solid Sc(C8H13O3)3 (C8H13O3 has SMILES CC([O-])=CC(=O)OC(C)(C)C), molecular crystal, space group P21/c, Z = 4 in the primitive cell, hypothetical structure based on the Fe analogue by rev-vdW-DF2 (remark: this method missed its lab check on differences between like compounds; this functional's sublimation energies depend on the pseudopotentials) => sublimation energy excluding zero-point and thermal contributions 161.3 kJ/mol, sublimation enthalpy at 298 K from the static energy with a −2RT correction 156.3 kJ/mol, cohesive energy of the crystal relative to unrelaxed molecules 170.8 kJ/mol, negative of the intramolecular strain energy in the crystal -9.5 kJ/mol
solid Cd(diglyme)(hfac)2, molecular crystal, space group P-1, 4 formula units per primitive cell by r²SCAN-D4//rev-vdW-DF2 (remark: the same calculation in rev-vdW-DF2 missed its lab check on differences between like compounds) => sublimation energy excluding zero-point and thermal contributions 132.7 kJ/mol, heat of sublimation at 298 K 126.6 kJ/mol, dispersion component (D4) of the static energy of sublimation 75.9 kJ/mol
solid Zr(hmds)2(NMe2)Cl, molecular solid crystallizing in P21/c, primitive cell containing 8 formula units by PBE0-D4//rev-vdW-DF2 (remark: the same calculation in rev-vdW-DF2 missed its lab check on differences between like compounds) => sublimation energy excluding zero-point and thermal contributions 111.8 kJ/mol, sublimation enthalpy at 298 K from the static energy with a −2RT correction 106.8 kJ/mol, dispersion component (D4) of the static energy of sublimation 131.4 kJ/mol
solid Bi(C8H18PS2)3 (C8H18PS2 has SMILES CC(C)CP(=S)([S-])CC(C)C), molecular crystal, space group P21/c, 4 formula units per primitive cell by rev-vdW-DF2 (remark: this method missed its lab check on differences between like compounds; this functional's sublimation energies depend on the pseudopotentials) => sublimation energy excluding zero-point and thermal contributions 202.4 kJ/mol, sublimation enthalpy at 298 K from the static energy with a −2RT correction 197.4 kJ/mol, cohesive energy of the crystal relative to unrelaxed molecules 222.9 kJ/mol, negative of the intramolecular strain energy in the crystal -20.5 kJ/mol
the sublimation Al2(C8H18As)2(Et)4(s) → Al2(C8H18As)2(Et)4(g) (C8H18As has SMILES CC(C)(C)[As-]C(C)(C)C), molecular crystal, space group P2/c, 2 formula units per primitive cell, hypothetical packing copied from the In analogue by r²SCAN+rVV10//rev-vdW-DF2 (remark: the same calculation in rev-vdW-DF2 missed its lab check on differences between like compounds) => sublimation energy excluding zero-point and thermal contributions 159.0 kJ/mol, sublimation enthalpy at 298 K from the static energy with a −2RT correction 154.0 kJ/mol
solid Co(phen)(acac)2, molecular crystal, space group Pbcn, 4 formula units per primitive cell by PBE0-D4//rev-vdW-DF2 (remark: the same calculation in rev-vdW-DF2 missed its lab check on differences between like compounds) => sublimation energy excluding zero-point and thermal contributions 176.9 kJ/mol, sublimation enthalpy at 298 K from the static energy with a −2RT correction 171.9 kJ/mol, dispersion component (D4) of the static energy of sublimation 167.5 kJ/mol
solid W(C5H8N2)(CO)5 (C5H8N2 has SMILES Cn1[c-][n+](C)cc1), molecular crystal, space group Cc, 4 formula units per primitive cell, hypothetical packing copied from the Cr analogue by PBE0-D4//rev-vdW-DF2 (remark: the same calculation in rev-vdW-DF2 missed its lab check on differences between like compounds) => sublimation energy excluding zero-point and thermal contributions 110.5 kJ/mol, heat of sublimation at 298 K 105.2 kJ/mol, dispersion component (D4) of the static energy of sublimation 108.1 kJ/mol
solid Sc(C12H19N2)3 (C12H19N2 has SMILES CC(C)N=C(C#CC1CC1)[N-]C(C)C), molecular crystal, space group P-1, 2 formula units per primitive cell, hypothetical packing copied from the Ho analogue, an ordered model of a disordered crystal by r²SCAN-D4//rev-vdW-DF2 (remark: the same calculation in rev-vdW-DF2 missed its lab check on differences between like compounds) => sublimation energy excluding zero-point and thermal contributions 171.1 kJ/mol, sublimation enthalpy at 298 K from the static energy with a −2RT correction 166.2 kJ/mol, dispersion component (D4) of the static energy of sublimation 128.3 kJ/mol
sublimation Al3(C6H18PSi2)3H6(s) → Al3(C6H18PSi2)3H6(g) (C6H18PSi2 has SMILES C[Si](C)(C)[P-][Si](C)(C)C), molecular crystal, space group P63 by rev-vdW-DF2 (remark: this method missed its lab check on differences between like compounds; this functional's sublimation energies depend on the pseudopotentials) => sublimation energy excluding zero-point and thermal contributions 169.4 kJ/mol, heat of sublimation at 298 K 165.5 kJ/mol, cohesive energy of the crystal relative to unrelaxed molecules 180.4 kJ/mol, negative of the intramolecular strain energy in the crystal -11.0 kJ/mol
the sublimation 1/4 K4(OSiMe3)4(s) → KC3H9OSi(g), molecular crystal, space group F-43c, 2 formula units per primitive cell by r²SCAN-D4//rev-vdW-DF2 (remark: the same calculation in rev-vdW-DF2 missed its lab check on differences between like compounds) => sublimation energy excluding zero-point and thermal contributions 185.1 kJ/mol, heat of sublimation at 298 K 179.5 kJ/mol
solid Fe(C8H18N)2 (C8H18N has SMILES CC(C)(C)[N-]C(C)(C)C), crystallizing as discrete molecules in P212121, with Z = 4 for the primitive cell by r²SCAN-D4//rev-vdW-DF2 (remark: the same calculation in rev-vdW-DF2 missed its lab check on differences between like compounds) => sublimation energy excluding zero-point and thermal contributions 101.8 kJ/mol, sublimation enthalpy at 298 K from the static energy with a −2RT correction 96.9 kJ/mol
solid Co(C13H19N2)2 (C13H19N2 has SMILES CC(C)N=c1cccccc1[N-]C(C)C), molecular crystal, space group P-1, 2 formula units per primitive cell by r²SCAN+rVV10//rev-vdW-DF2 (remark: the same calculation in rev-vdW-DF2 missed its lab check on differences between like compounds) => sublimation energy excluding zero-point and thermal contributions 168.5 kJ/mol, sublimation enthalpy at 298 K from the static energy with a −2RT correction 163.5 kJ/mol